DFT results

hydrogenated amorphous silicon carbonitride (SiCN:H) with 39% H (modelled as Si36N22C28H54), reaction Si-C + H2 → Si-H + H-C of one molecule with one Si-C bond, at one 1.89 Å bond picked as typical, with the attacked Si bonded to 1 N and 3 C, and the leaving C to 4 Si at angles of 89°, 104° and 132° to the bond by PBE0-D3(BJ) on r²SCAN+rVV10 geometries (remark: not checked against measurements; the glass is a bond-switching model) → ΔE(free molecule + empty glass → pre-reaction complex) 0.03 eV